Calculated properties

LDA run on (100)-oriented ordered Cd0.5Hg0.5S surface (Pca2_1), d_slab = 7.2 Å (remark: doubtful: it includes the strain energy of another functional's geometry) finished: E_surf = 0.5 J/m2
PBEsol run on (010)-oriented ZrTiNiSi3 surface (Amm2), d_slab = 3.7 Å finished: E_surf = 1.8 J/m2
PBEsol run on (110)-oriented cristobalite-like germanium(IV) selenide surface (I-42d), d_slab = 10.2 Å finished: E_surf = 0.5 J/m2
PBE+D3 run on (10-10)-oriented ZnAl2 surface (P-3m1), d_slab = 7.3 Å (remark: doubtful: it includes the strain energy of another functional's geometry) finished: E_surf = 1.2 J/m2
PET-MAD-S 1.6+D3(BJ) (machine-learned potential) run on Al5PAs3Sb (Imm2), (010) surface, 4.1 Å film finished: E_surf = 0.8 J/m2
WC run on (11-20)-oriented ZnSiAsBi surface (R3m), d_slab = 8.3 Å (remark: doubtful: it includes the strain energy of another functional's geometry) finished: E_surf = 0.6 J/m2
WC run on (11-20)-oriented ordered Mg0.2Cd0.2Zn0.6S surface (R3m), d_slab = 3.8 Å (remark: doubtful: it includes the strain energy of another functional's geometry) finished: E_surf = 0.5 J/m2
MACE-MPA-0 (machine-learned potential) run on (001)-oriented fcc gold surface, d_slab = 12.4 Å finished: E_surf = 0.9 J/m2 [experiment: Au (Fm-3m): mean surface energy = 1.37 J/m² (in ultra high vacuum or helium)]
PBEsol+SOC run on (10-10)-oriented hcp osmium surface, d_slab = 14.2 Å (remark: doubtful: it includes the strain energy of another functional's geometry) finished: E_surf = 3.8 J/m2
r2SCAN run on Mg5In (P-62m), (10-10) surface, 4.8 Å film (remark: doubtful: it includes the strain energy of another functional's geometry) finished: E_surf = 0.8 J/m2
r2SCAN run on (001)-oriented Mg2ZnSi2 surface (P2/c), d_slab = 6.7 Å finished: E_surf = 0.8 J/m2
LDA run on (100)-oriented tetragonal molybdenum(IV) oxide surface, d_slab = 4.7 Å (remark: doubtful: it includes the strain energy of another functional's geometry) finished: E_surf = 1.6 J/m2
LDA run on (100)-oriented YZnAsO surface (P4/nmm), d_slab = 4.0 Å (remark: doubtful: it includes the strain energy of another functional's geometry) finished: E_surf = 1.0 J/m2
PET-OMat-S (machine-learned potential) run on (110)-oriented CaC2-type lanthanum carbide surface, d_slab = 14.0 Å finished: E_surf = 0.5 J/m2
r²SCAN+D3(BJ)-ATM run on Ta2O5 (tantalum(V) oxide) (Cmmm), (010) surface plane, d_slab = 13.0 Å finished: E_surf = 0.9 J/m2
PET-OMat-S (machine-learned potential) run on (010)-oriented ZrPtSi2 surface (Pmn2_1), d_slab = 11.6 Å finished: E_surf = 1.7 J/m2
AM05 run on Lu2Si2O7 (C2/m), (110) surface, 5.3 Å film (remark: doubtful: it includes the strain energy of another functional's geometry) finished: E_surf = 1.2 J/m2
PET-OMAD-S (machine-learned potential) run on (100)-oriented alpha-cadmium(II) sulfate surface, d_slab = 13.0 Å finished: E_surf = 0.4 J/m2
PBE run on (100)-oriented PdAg3 surface (I4/mmm), d_slab = 10.3 Å finished: E_surf = 1.0 J/m2
LDA run on (010)-oriented ordered Sc0.75Al0.25N surface (C2/m), d_slab = 6.2 Å (remark: doubtful: it includes the strain energy of another functional's geometry) finished: E_surf = 2.8 J/m2
PBE run on (10-10)-oriented TaAl surface (R-3m), d_slab = 5.9 Å finished: E_surf = 1.9 J/m2
r2SCAN run on (001)-oriented WPt surface (Pmma), d_slab = 19.9 Å (remark: doubtful: it includes the strain energy of another functional's geometry) finished: E_surf = 2.4 J/m2
SevenNet-l3i5 (machine-learned potential) run on KCdSb (P4/nmm), (100) surface, 4.8 Å film finished: E_surf = 0.2 J/m2
r2SCAN run on rutile VO2 (P42/mnm), (100) surface, 6.9 Å film (remark: doubtful: it includes the strain energy of another functional's geometry) finished: E_surf = 0.8 J/m2
PET-MAD-S 1.6 (machine-learned potential) run on (111)-oriented fluorite-type barium difluoride surface, d_slab = 18.0 Å finished: E_surf = 0.4 J/m2 [experiment: surface energy = 0.28 J/m² (single crystal, (111) face, low temperature, cleavage)]
PBE run on (100)-oriented CoNiSi4 surface (P4/nmm), d_slab = 3.8 Å (remark: doubtful: it includes the strain energy of another functional's geometry) finished: E_surf = 1.4 J/m2
PET-OMat-S+D3(BJ) (machine-learned potential) run on SnO2 (P3221), (0001) surface, 10.6 Å film finished: E_surf = 0.9 J/m2
PBE run on CuInAl (Fmmm), (110) surface, 4.4 Å film (remark: doubtful: it includes the strain energy of another functional's geometry) finished: E_surf = 0.9 J/m2
PBE run on (001)-oriented rutile-type rhodium(IV) oxide surface, d_slab = 6.2 Å finished: E_surf = 1.7 J/m2
PBEsol run on (100)-oriented Ruddlesden-Popper rubidium tetrachlorocadmate surface, d_slab = 13.0 Å finished: E_surf = 0.2 J/m2
PET-MAD-S 1.6 (machine-learned potential) run on Li2HfF6 (P-31m), (10-10) surface, 12.9 Å film finished: E_surf = 0.4 J/m2
PBEsol run on Ga3AsSb2 (Imm2), (100) surface, 4.2 Å film finished: E_surf = 0.5 J/m2